| Crystal | System | Method | Remark | Result |
|---|---|---|---|---|
| free pair of neutral aluminum and silicon atoms | lowest electronic state found, relative to the separated-atom limit | scalar-relativistic Hartree-Fock | not checked against measurements | two-body interaction energy at 1.5 Å separation 9.251 eV; two-body interaction energy at 1.6 Å separation 6.045 eV; two-body interaction energy at 1.8 Å separation 1.872 eV; two-body interaction energy at 2 Å separation -0.397 eV; two-body interaction energy at 2.2 Å separation -1.350 eV |
| free pair of neutral chlorine and cobalt atoms | lowest electronic state found, relative to the separated-atom limit | scalar-relativistic LDA | not checked against measurements | two-body interaction energy at 0.5 Å separation 873.3 eV; two-body interaction energy at 0.6 Å separation 498.2 eV; two-body interaction energy at 0.7 Å separation 272.8 eV; two-body interaction energy at 0.8 Å separation 151.7 eV; two-body interaction energy at 0.9 Å separation 88.50 eV; two-body interaction energy at 1 Å separation 54.12 eV |